ordered In0.5Ga0.5Se (P4/mmm, #123)
functional: PBEsol
c13: 50.51 GPa
c33: 101.4 GPa
c44: 17.40 GPa
ν (Hill average): 0.349
vL (polycrystal): 3.738 km/s
polycrystalline shear wave velocity: 1.799 km/s

FePdS2 (P-6m2, #187), at 4 gigapascals
functional: PET-OMat-S (machine-learned potential)
volume per atom: 14.9 Å³/atom

SrYLuF8 (C2/c, #15)
functional: HSE06
density ρ: 5.757 g/cc
average nearest-neighbour interatomic distance: 2.269 Å
unit-cell edge length a: 9.778 Å
cell length b: 10.23 Å
cell length c: 6.883 Å
angle β between the conventional lattice vectors a and c: 122.4 °

BaPd2S4 (P21/m), -0.8% biaxial strain in the (001) plane
functional: r2SCAN
remark: doubtful
hole effective mass (harmonic mean over directions): 1.610 m_e